DFT results

| compound | space group | functional | atomic volume [Å³ per atom] |
|---|---|---|---|
| PbSn₅N₈ | #216 | DFT-HSE06 | 13.3 |